RnF3 [P21/c] / r2SCAN+D4 / computed band gap 3.51 eV
Ba2HfSe4 [P21/m] / DFT (PBEsol) / computed band gap 1.92 eV
In1 Pd4 Sc2 Zn1 [C2/m], chemically ordered, R-3m / DFT (PBEsol) / computed band gap 0.00 eV
Ca4 Ga1 Ni4 [C2/m] / HSE06 hybrid DFT / computed band gap 0.00 eV
Pd2 Se3 [R-3m], under 2 GPa / rVV10 / computed band gap 0.00 eV
TlAlPAs [I41md] / TM / computed band gap 0.00 eV
Co1 Ir1 Lu2 [P4/mmm], under 2.5 GPa / r2SCAN meta-GGA / computed band gap 0.00 eV
Nb6Cr2Sn [Imm2], +1.5% biaxial strain in the (001) plane / WC / computed band gap 0.00 eV
Bi1 O4 P1 [I4<sub>1</sub>/a] / HSE06 hybrid DFT / computed band gap 5.10 eV; vs measured: Bi1 O4 P1 (phase not stated): optical gap = 4.2 eV (Tauc-type extrapolation, hydrothermal powder, UV-Vis diffuse reflectance)
Cl6 Hg1 Rb1 Tl1 [P312], at the lattice parameters of CsHgTlCl<sub>6</sub> / HSE06 hybrid DFT / computed band gap 3.34 eV
Cu1 In1 La1 [P6<sub>3</sub>/mmc] / r2SCAN meta-GGA / computed band gap 0.00 eV
Al2 N4 Sn1 Zn1 [Pm] / mBEEF / computed band gap 1.15 eV
Ag1 Al2 Na1 Te4 [I-4] / DFT (PBEsol) / computed band gap 1.44 eV
Au2 Mg1 Y1 [P6<sub>3</sub>/mmc] / SCAN / computed band gap 0.00 eV
Nb5AlC2 [P-6m2] / vdW-DF2 / computed band gap 0.00 eV
Mn1 Se2 [P-3m1], two-up, one-down spin sequence / HSE06 hybrid DFT / computed band gap 0.00 eV
Hg2 Se3 Te2 Zn3 [Cm] / r2SCAN meta-GGA / computed band gap 0.36 eV
Hf5Ir4Co [P4/mmm] / PBEsol+DMFT (remark: not the ground state) / computed band gap 0.00 eV
S5 Se2 Te1 Zr4 [Cm] / r2SCAN+SOC / computed band gap 0.45 eV
Al2 As1 P1 [P-3m1] / r2SCAN meta-GGA / computed band gap 0.00 eV
Hg3ZnTe4 [Amm2] / HSE06 hybrid DFT / computed band gap 0.37 eV
Al2 Au1 Pd1 [P4/mmm] / WC / computed band gap 0.00 eV
S4 Se1 Sr6 Te1 [C2/m] / WC / computed band gap 1.99 eV
Be2Ge2P3Sb [C2] / HSE12s / computed band gap 1.04 eV